DFT results

## Ga4NP2As [Pm], S-on-N substitution, 1 in 4
GGA-PBEsol results
computed energy separation between the highest filled and lowest empty states: 0.000 eV

## ScY5N6 [C2/m], Hf-on-Y substitution (site 3 of 3), 1 in 15
OFR2 results
remark: doubtful: it includes the strain energy of another functional's geometry
substitutional energy: -0.93 eV

## Cu4Au2La3 [C2/m]
r2SCAN meta-GGA results
density of electronic states g(E) within roughly 0.4 eV on either side of the Fermi level: 0.657 states/eV per atom

## ZnAg4Sc5 [P4/mmm]
PET-OMAD-S (machine-learned potential) results
average volume per atom: 19.0 Å3/atom

## AlPdSrBa [R3m], (11-20) surface plane, 8.8 Å film
v2-sregTM results
density of electronic states g(E) within roughly 0.2 eV on either side of the Fermi level: 0.977 states/eV per atom

## SnO2 (stannic oxide) [P1], N-on-O substitution (site 6 of 8), 12.5% N
HSE06@PBE results
remark: doubtful: differences from other cells or methods may come from unequal k-meshes, smearings or other settings
maximum atom-resolved spin moment: 0.320 μ_B

## Rb2MgCl2Br2 [I4/mmm], neutral Br vacancy, 35-atom cell, from the pure elements
HSE06 hybrid DFT results
remark: doubtful: it includes the strain energy of another functional's geometry
formation energy E_f: 4.20 eV

## CdNi4Sc [F-43m], Co-on-Ni substitution, 1 in 16
r2SCAN meta-GGA results
remark: doubtful: two programs disagree under PBEsol
maximum atom-resolved spin moment: 1.737 μ_B

## HCoO2 [R-3m], (10-10) surface plane, 4.9 Å film
r2SCAN meta-GGA results
workfunction: 6.48 eV

## NiPtCo3Fe5 [P4mm], (110) surface plane, 3.8 Å film
r2SCAN meta-GGA results
density of electronic states g(E) within roughly 0.2 eV on either side of the Fermi level: 0.634 states/eV per atom
spin polarization around the Fermi energy: -55.64 %
maximum atom-resolved spin moment: 3.302 μ_B

## ScTiCu4Al2 [I41/amd], (110) surface, 6.4 Å film
HSE06 hybrid DFT results
remark: doubtful: it includes the strain energy of another functional's geometry
E_surf: 1.75 J/m²

## MoTiV2S8 [Pmm2], Pb-on-vanadium substitution (site 2 of 2), 1 in 4
r2SCAN+D3(BJ) results
density of electronic states g(E) within roughly 0.4 eV on either side of the Fermi level: 0.424 states/eV per atom
spin polarization around the Fermi energy: 30.22 %
M_tot per cell: 2.998 μ_B
maximum atom-resolved spin moment: 1.069 μ_B